| formula | symmetry | system | method | result |
|---|---|---|---|---|
| zinc scandium sulfide (ZnSc₂S₄) | Fd3̄m, No. 227 | substitutional lithium impurity at the zinc site (Li_Zn) | DD-RSH-CAM | ε(0/-1) − E_v 0.05 eV; E_c − ε(0/-1) 1.98 eV |
| BiGaO3 | Pcca | (012) surface, ending in 2 O over BiGa | DFT (r2SCAN) | surface energy γ 0.71 J m-2 |
| Cu2BeSiSe4 | I-42m | (001) surface, ending in half a plane of Cu over 2 Se | DFT (r2SCAN) | surface energy γ 0.51 J m-2 |
| BaGeTeO₆ | P312, No. 149 | substitutional chromium impurity at the tellurium site (Cr_Te) | r2SCAN with HSE06 band edges | no. of unpaired e⁻ (charge +2) 0.00; no. of unpaired e⁻ (charge +1) 1; no. of unpaired e⁻ (charge 0) 0.00; no. of unpaired e⁻ (charge -1) 1; no. of unpaired e⁻ (charge -2) 2; no. of unpaired e⁻ (charge -4) 2 |
| Ca₅Sb₂As₂ | Cmce, No. 64 | (110) slab, top layer a half-occupied layer of Ca, then Ca and Sb | r2SCAN+rVV10 | surface energy γ 0.88 J m-2 |
| BaScP | P4/nmm | - | r2SCAN+rVV10 | d_NN(Sc–P) 2.68 angstrom; d_NN(Ba–P) 3.39 angstrom |
| Cu2ZnSiTe2S2 | C2 | N on S's site | r2SCAN with HSE06 band edges | no. of unpaired e⁻ (charge 0) 1; no. of unpaired e⁻ (charge -1) 0.00 |
| AuCuBr₂Cl₂ | C2/c, No. 15 | - | hybrid DFT (HSE06) | calculated monolayer energy gap 1.25 eV |